Calculated properties

1. monoclinic Zn2Ge2Sb3P (space group C2, no. 5): DFT-r2SCAN average distance d_avg from P to the 4 nearest atoms 2.372 Å, average distance d_avg from Sb to the 4 nearest atoms 2.640 Å
2. In8As2PSb5 (space group Cm): DFT-r2SCAN average distance d_avg from P to the 4 nearest atoms 2.627 Å, average distance d_avg from As to the 4 nearest atoms 2.692 Å
3. orthorhombic Ag2In4AsPTe4 (space group C222, no. 21): DFT-r2SCAN average distance d_avg from P to the 4 nearest atoms 2.599 Å